Calculated properties

crystal & case & method & remark & result \\
\hline
otherwise H-passivated Ge(110) surface & reaction Br* + H* → HBr(g) (recombinative desorption) at two top atoms that face each other across a trough (Ge-Br and Ge-H), 1.36 nm² surface cell & RPBE//r2SCAN+rVV10 & r2SCAN+rVV10 missed its lab check on barriers; no saddle was found & energy barrier 1.89 eV; maximum uphill energy along the full pathway through desorption, from any state to any later one 1.93 eV \\
bare r-SnO$_{2}$(110) (r = rutile) & ligand transfer O* + TiF4 → O-TiF3* + F*, which hands F to a top Sn atom (originally bonded to 5 O), 1.29 nm² surface cell & RPBE//r2SCAN+rVV10 & not checked against measurements; a higher saddle may lie on the way; sensitive to the slab's thickness; the saddle may be that of another motion & activation barrier relative to the adsorbed state 0.12 eV; transition-state energy vs. reactants at infinite separation -0.75 eV; E$_{b}$,rev -0.09 eV; overall energy barrier (largest energy rise from any state to any later state) 0.21 eV \\